DFT results

PBEsol on HSE06 geometries predicts that a nearest-neighbor Be<sub>Ga</sub>–Be<sub>Ga</sub> pair in α-GaN (charge -1, spin 1/2, about Cs symmetry, nucleus: Ga with 4 N at 1.93 to 1.98 Å, 2.88 Å from the atom with the most spin) (remark: the isotropic part lacks core polarization) has an isotropic ⁶⁹Ga hyperfine coupling a of -11.0 MHz and an axial ⁶⁹Ga hyperfine coupling b (A∥ = a + 2b) of 0.41 MHz.
HSE06 predicts that a nearest-neighbor In<sub>Ga</sub>–Fe<sub>Ga</sub> pair in beta-Ga<sub>2</sub>O<sub>3</sub> (C2/m) (charge +1, spin 2, on the Ga site with 6 O at a mean 2.00 Å and the Ga site with 6 O at a mean 2.00 Å, about C1 symmetry, nucleus: Ga with 6 O at 1.91 to 2.13 Å, 3.03 Å from the atom with the most spin) (remark: the ground state is unsure; the isotropic part lacks core polarization) has an isotropic ⁶⁹Ga hyperfine coupling a of 10.8 MHz and an axial ⁶⁹Ga hyperfine coupling b (A∥ = a + 2b) of 1.01 MHz.